[SevenNet-0 (machine-learned potential)] Au2 Hg1 S3 Se1 Si1 (Cm) (remark: doubtful: it relaxed to a cell whose proportions differ from the given one's by over 8%): atomic volume = 24.7 Å³ per atom
[rVV10] Al1 Cl4 Mo1 O1 (C2/m) (remark: doubtful): atomic volume = 22.1 Å³ per atom
[vdW-DF3-opt2] strontium calcium fluoride (SrCa2F6) (P-31m): atomic volume = 16.8 Å³ per atom
[vdW-DF2] Cl5 F1 K1 Pd1 Rb2 (Cm): atomic volume = 28.6 Å³ per atom
[DFT-PBEsol] W-Mo-Cr compound WMo2Cr (Imm2): atomic volume = 14.4 Å³ per atom
[MACE-MPA-0 (machine-learned potential)] W4Ru3 (R3m): atomic volume = 15.1 Å³ per atom
[HSE12] elpasolite Cs2KCuF6, -0.8% equibiaxial strain in (111): atomic volume = 18.0 Å³ per atom
[OFR2] Ba-Ni compound BaNi3 (R-3m), -2% strain applied along the [0001] axis: atomic volume = 18.5 Å³ per atom